First-principles data

Q: What does r²SCAN+rVV10 give for the (001) surface of RbInAs4 (C2)?
A: The surface energy is 0.3 J/m2.

Task: estimate the r²SCAN+rVV10 result for the (001) face of Fe$_{2}$Se$_{3}$S (P2$_{1}$, No. 4) (no spin).
Answer: surface energy 1.4 J/m2